DFT results

Ti3Te4 (titanium telluride) (C2/m)
functional: r²SCAN
energy above hull (E_hull): 0.0 meV per atom
D(E_F): 0.63 per eV per atom
Sommerfeld constant without mass enhancement: 10.36 mJ/(mol K²)
density: 6.09 g/cc

Ca-Ir-Ga compound Ca2IrGa3 (P63/mmc), 193Ir Mössbauer spectrum
functional: r²SCAN
Ir quadrupole splitting: -1.03 mm/s
principal EFG component V_zz at the Ir site: -6.71 ×10²¹ V/m²
iridium electric field gradient (EFG) asymmetry parameter: 0.00

HfNiAu (Cmcm)
functional: r²SCAN
principal EFG component V_zz at the Au site: -17.7 ×10²¹ V/m²
gold electric field gradient (EFG) asymmetry parameter: 0.23
magnitude of C_Q(Au): 234 MHz
highest Au NQR frequency: 118 MHz

Al2Te5 (aluminum telluride) (Cmc21)
functional: r2SCAN+rVV10 shifted to the HSE06 gap
absorption coefficient at 589 nm from direct transitions: 43 per μm

Ba2RuIrGe2 (P-4m2), 193Ir Mössbauer spectrum
functional: r2SCAN+rVV10
Ir quadrupole splitting: 2.51 mm/s
principal EFG component V_zz at the Ir site: 16.3 ×10²¹ V/m²
iridium electric field gradient (EFG) asymmetry parameter: 0.00

Ca-Pd-Pt-Ga compound CaPdPtGa5 (Imm2)
functional: r²SCAN
principal EFG component V_zz at the Pt site: 7.59 ×10²¹ V/m²
platinum electric field gradient (EFG) asymmetry parameter: 0.73

Rb2RuBr6 (Fm-3m)
functional: r2SCAN+rVV10
mean Bader effective charge Q_B of Rb: 0.86 e
mean Bader effective charge Q_B of Ru: 1.11 e
mean Bader effective charge Q_B of Br: -0.47 e

Y-Cu-Al compound Y2CuAl (Amm2)
functional: r²SCAN
magnitude of C_Q(Al): 10.0 MHz
highest Al NQR frequency: 3.01 MHz

Ba4SrSn5O15 (P4/mmm), electrons
functional: r2SCAN + SOC
max. power factor/τ (T = 300 K): 1.9 ×10¹⁰ W/(m K² s)
max. power factor/τ (T = 600 K): 4.9 ×10¹⁰ W/(m K² s)
max. power factor/τ (T = 900 K): 8.0 ×10¹⁰ W/(m K² s)

Fe-Ni-Zn compound FeNi15Zn4 (P4/mmm)
functional: r2SCAN + SOC
orbital contribution to the Fe magnetic moment with spins oriented along the c axis: 0.052 μB
Fe orbital magnetic moment (spin quantization axis along a): 0.048 μB

CuMnAu2O6 (copper manganese gold oxide) (C2/c), 197Au Mössbauer spectrum
functional: r²SCAN
Au quadrupole splitting: 0.45 mm/s
principal EFG component V_zz at the Au site: 3.89 ×10²¹ V/m²
gold electric field gradient (EFG) asymmetry parameter: 0.73

MgSb4Te7 (P-3m1)
functional: r2SCAN+rVV10
energy above hull (E_hull): 10 meV per atom

stibnite Sb2S3 (Pnma), O dopant on a S site, site 4c at 0.2 0.25 0.31, in the growth that favours it most
functional: r2SCAN+rVV10 with HSE06 band edges
formation energy (E_F = E_g/2): 0.69 eV

Co2RhIr3 (R-3m), 193Ir Mössbauer spectrum
functional: r²SCAN
Ir quadrupole splitting: -0.32 mm/s
principal EFG component V_zz at the Ir site: -1.99 ×10²¹ V/m²
iridium electric field gradient (EFG) asymmetry parameter: 0.53

glassy Ti-Si-Mo (26 at.% Si and 9 at.% Mo, balance Ti)
functional: r²SCAN
remark: a learned potential made the glass; the density missed its lab check
Young's modulus E: 129.572 GPa
mean coordination by solid-angle shells: 12.000
mean bond length by solid-angle shells: 2.83 Å

FeRh4Al3 (P4/mmm)
functional: r2SCAN + SOC
magnetic anisotropy constant K: -0.25 MJ/m³
magnetic anisotropy energy (MAE): -0.17 meV per magnetic atom

Fe7P4 (iron phosphide) (P-6m2)
functional: r2SCAN + SOC
magnetic anisotropy constant K: -0.18 MJ/m³
magnetic anisotropy energy (MAE): -0.020 meV per magnetic atom

Rh2IrGa3 (P4/mmm), 193Ir Mössbauer spectrum
functional: r²SCAN
Ir quadrupole splitting: -0.15 mm/s
principal EFG component V_zz at the Ir site: -0.99 ×10²¹ V/m²
iridium electric field gradient (EFG) asymmetry parameter: 0.00

Mg-Ni-Ir compound MgNiIr2 (C2/m)
functional: r²SCAN
principal EFG component V_zz at the Ir site: 6.13 ×10²¹ V/m²
iridium electric field gradient (EFG) asymmetry parameter: 0.49
magnitude of C_Q(Ir): 121 MHz
highest Ir NQR frequency: 62.8 MHz

PdPtAgZn (P4mm)
functional: r²SCAN
principal EFG component V_zz at the Pt site: 8.28 ×10²¹ V/m²
platinum electric field gradient (EFG) asymmetry parameter: 0.00

BaGe4O9 (P321), mobile holes (h⁺)
functional: HSE06 + SOC
max. power factor/τ (T = 300 K): 19 ×10¹⁰ W/(m K² s)
max. power factor/τ (T = 600 K): 19 ×10¹⁰ W/(m K² s)
max. power factor/τ (T = 900 K): 17 ×10¹⁰ W/(m K² s)

TlDySe2 (thallium dysprosium selenide) (R-3m), Se-on-Tl antisite defect
functional: HSE
remark: 4f levels left out
(0/-) acceptor level above the valence band: 0.00 eV
(0/-) acceptor level below the conduction band: 1.70 eV
(-/3-) transition level above the valence band: 1.05 eV
(-/3-) transition level below the conduction band: 0.65 eV

La-Pd-Pt-In compound La3PdPt2In3 (P-62m)
functional: r²SCAN
principal EFG component V_zz at the Pt site: 40.8 ×10²¹ V/m²
platinum electric field gradient (EFG) asymmetry parameter: 0.00

Fe-Al compound FeAl (P4/mmm)
functional: r2SCAN + SOC
magnetic anisotropy constant K: -0.099 MJ/m³
magnetic anisotropy energy (MAE): -0.016 meV per magnetic atom